Computed values

Formula & Space group & Theory & Result \\
\hline
Rh$_{3}$AuAl$_{4}$ & P4/mmm, #123 & r²SCAN & interband ε$_{2}$ at 0.5 eV 38; interband ε$_{2}$ at 0.75 eV 36; interband ε$_{2}$ at 1 eV 35; interband ε$_{2}$ at 1.25 eV 29; interband ε$_{2}$ at 1.5 eV 21; interband ε$_{2}$ at 2 eV 13 \\
ScPtZn & Cmcm & r²SCAN & interband ε$_{2}$ at 3 eV 12; interband ε$_{2}$ at 5 eV 9.2 \\
MgCu$_{2}$Au & Pmmn, #59 & r²SCAN & interband ε$_{2}$ at 3 eV 5.9; interband ε$_{2}$ at 5 eV 4.0 \\
CuHf4N3 & R-3m & r²SCAN & interband ε$_{2}$ at 0.5 eV 89; interband ε$_{2}$ at 0.75 eV 76; interband ε$_{2}$ at 1 eV 65; interband ε$_{2}$ at 1.25 eV 39; interband ε$_{2}$ at 1.5 eV 25; interband ε$_{2}$ at 2 eV 16 \\
Sc$_{3}$Cu$_{2}$Zn$_{4}$ & C2/m, #12 & r²SCAN & interband ε$_{2}$ at 0.5 eV 98; interband ε$_{2}$ at 0.75 eV 61; interband ε$_{2}$ at 1 eV 33; interband ε$_{2}$ at 1.25 eV 23; interband ε$_{2}$ at 1.5 eV 19; interband ε$_{2}$ at 2 eV 11 \\
La3Pd13B2 & P6/mmm & r²SCAN & interband ε$_{2}$ at 0.5 eV 64; interband ε$_{2}$ at 0.75 eV 53; interband ε$_{2}$ at 1 eV 42; interband ε$_{2}$ at 1.25 eV 27; interband ε$_{2}$ at 1.5 eV 25; interband ε$_{2}$ at 2 eV 19 \\
Y$_{3}$PdAu$_{2}$In$_{3}$ & P-62m, #189 & r²SCAN & interband ε$_{2}$ at 3 eV 17; interband ε$_{2}$ at 5 eV 6.4 \\
Nb$_{2}$PdSe$_{2}$S$_{4}$ & C2/m, #12 & r2SCAN+rVV10 & interband ε$_{2}$ at 3 eV 12; interband ε$_{2}$ at 5 eV 9.8 \\
Y$_{4}$RuSe$_{2}$ & Cmcm, #63 & r2SCAN+rVV10 & interband ε$_{2}$ at 0.5 eV 42; interband ε$_{2}$ at 0.75 eV 27; interband ε$_{2}$ at 1 eV 17; interband ε$_{2}$ at 1.25 eV 18; interband ε$_{2}$ at 1.5 eV 12; interband ε$_{2}$ at 2 eV 12 \\
BaAu$_{4}$Ge$_{2}$ & C2/m, #12 & r²SCAN & interband ε$_{2}$ at 3 eV 13; interband ε$_{2}$ at 5 eV 6.3 \\
Ni8Ga2Si & C2/m & r²SCAN & interband ε$_{2}$ at 0.5 eV 73; interband ε$_{2}$ at 0.75 eV 49; interband ε$_{2}$ at 1 eV 39; interband ε$_{2}$ at 1.25 eV 33; interband ε$_{2}$ at 1.5 eV 25; interband ε$_{2}$ at 2 eV 16 \\
Sr$_{2}$CaGa$_{4}$ & Immm, #71 & r²SCAN & interband ε$_{2}$ at 3 eV 10; interband ε$_{2}$ at 5 eV 5.6 \\
NbVGaC & P-3m1, #164 & r²SCAN & interband ε$_{2}$ at 0.5 eV 42; interband ε$_{2}$ at 0.75 eV 25; interband ε$_{2}$ at 1 eV 31; interband ε$_{2}$ at 1.25 eV 27; interband ε$_{2}$ at 1.5 eV 21; interband ε$_{2}$ at 2 eV 20 \\
LaY2Mg & P4/mmm & r²SCAN & interband ε$_{2}$ at 3 eV 8.2; interband ε$_{2}$ at 5 eV 3.5 \\
SrAu4 & C2/m & r²SCAN & interband ε$_{2}$ at 3 eV 6.7; interband ε$_{2}$ at 5 eV 5.4 \\
Zr3Co3Zn & Cmcm & r²SCAN & interband ε$_{2}$ at 3 eV 16; interband ε$_{2}$ at 5 eV 9.0 \\